ωB97M-V without VV10//ωB97X-D3(BJ) predicts that gaseous Ru(CO)(PH3) (name: carbonyl(phosphine)ruthenium) (remark: not checked against measurements; a ground state's spin is unsure) has a mean static electronic polarizability volume α′ of 13.6 Å3.
ωB97M-V without VV10//ωB97X-D3(BJ) predicts that gaseous TaCl4(OSiH3) (name: tetrachloro(siloxo)tantalum) (remark: not checked against measurements) has a mean static electronic polarizability volume α′ of 19.4 Å3.
ωB97M-V without VV10//ωB97X-D3(BJ) gives gaseous ClF4 (name: chlorine tetrafluoride) (remark: not checked against measurements) a mean static electronic polarizability volume α′ of 5.11 Å3.
ωB97M-V without VV10//ωB97X-D3(BJ) predicts that gaseous Li(OH) (name: hydroxolithium) (remark: not checked against measurements) has a mean static electronic polarizability volume α′ of 2.67 Å3.
ωB97M-V without VV10//ωB97X-D3(BJ) gives gaseous IrF3(OH) (name: trifluoro(hydroxo)iridium) (remark: not checked against measurements) a mean static electronic polarizability volume α′ of 7.11 Å3.
ωB97M-V without VV10//ωB97X-D3(BJ) gives gaseous Zn(NEtMe) (name: (ethylmethylamido)zinc) (remark: not checked against measurements) a mean static electronic polarizability volume α′ of 12.6 Å3.
ωB97M-V without VV10//ωB97X-D3(BJ) gives gaseous B(CF3)3 (name: tris(trifluoromethyl)borane) (remark: not checked against measurements) a mean static electronic polarizability volume α′ of 8.76 Å3.
ωB97M-V without VV10//ωB97X-D3(BJ) predicts that gaseous Ru(Me-amd)(CO) (name: carbonyl(N,N'-dimethylacetamidinato)ruthenium) (remark: not checked against measurements) has a mean static electronic polarizability volume α′ of 18.1 Å3.